## Li2 Mn3 Ni1 O8 [R-3m, No. 166], under biaxial strain of +1% in the (0001) plane, other dimensions fixed
SevenNet-l3i5+D3(BJ) (machine-learned potential) results
remark: not the ground state
energy relative to the unstrained cell: 1.823 meV/atom
mean in-plane stress, positive in tension: 2.833 GPa

## wurtzite zinc(II) sulfide [P6_3mc, No. 186], +1.5% axial strain in the [1-100] direction
GLLB-SC results
calculated band gap: 3.47 eV
measured: unstrained ZnS (2H, P63mc): band gap = 3.91 eV (2 K, gap at Gamma)

## ordered Ge0.25Si0.75O2 [Cmmm, No. 65], +0.8% (001) biaxial strain
PBE0@PBE results
calculated band gap: 6.59 eV

## Fe2 Li1 O8 Rh3 [R3m, No. 160]
PBE+U results
lattice constant a: 6.115 Å
lattice constant c: 14.42 Å

## Sc2AlBi3 [P-6m2]
DFT-r2SCAN results
remark: doubtful: it includes the strain energy of another functional's geometry
energy of formation: -0.38 eV per atom

## La1 Nb1 O8 Si2 [I-4m2, No. 119]
DFT-PBE results
remark: doubtful
mean electron mass: 6.12 electron masses

## Zr2CO [R-3m]
SevenNet-l3i5 (machine-learned potential) results
remark: without LO-TO splitting
top optical phonon: 557 cm⁻¹

## ordered RuGe0.2Si0.8 [R-3m, No. 166]
SevenNet-l3i5 (machine-learned potential) results
remark: without LO-TO splitting
top optical phonon: 309 cm⁻¹